At the HSE06 on r²SCAN geometries level, an In atom (bonded to 6 O at 2.13 to 2.27 Å) in indium zinc oxide (amorphous, 2 In per 1 Zn) (pristine, quenched model 7) (remark: such values missed their lab check, which had only other elements; a learned potential made the glass) shows a C_Q(¹¹⁵In) of 163 MHz.
At the DFT-r2SCAN level, interstitial H in amorphous In-Ga-Sn-Zn oxide (In:Ga:Sn:Zn = 2:1:1:2) (two H–Ga bonds (1.62 Å, 1.67 Å), first O neighbour of H at 2.36 Å, defect in the -1 charge state) (remark: a learned potential made the glass; this method's wavenumbers just missed their lab check) shows a highest harmonic vibrational frequency of H of 1950 cm-1 and a QTAIM charge of H of -0.45 e.
At the r²SCAN+rVV10 on r²SCAN geometries level, cleavage along the (11-20) plane of hexagonal molybdenum monocarbide in P-6m2 (WC-type, cleaved between atomic planes spaced 1.46 Å apart, both surfaces Mo/C-terminated) (remark: not checked against measurements) shows an ideal work of separation to form two surfaces relaxed with (1×1) periodicity of 7.86 J/m^2, an unrelaxed work of separation (both surfaces combined) of 8.87 J/m^2 and an ideal cleavage strength (rigid separation, estimated at the opening where the r2SCAN stress peaks) of 62.9 GPa.
According to r²SCAN+rVV10, the etch step (*N)2(*NH)SnF + HCl(g) → (*N)2SnClF···*NH2 (HCl adding across the Sn-N back bond (to *NH); Sn in place of the reacting Si atom) on (0001)-oriented β-Si3N4 covered by NH2 and NH species at respective areal densities of 6.0 and 6.0 per nm² (1.50 nm² surface cell) (remark: a lower adsorbed state, with the proton already passed, may exist) has a ZPE correction to the reactant adsorption energy of 0.01 eV.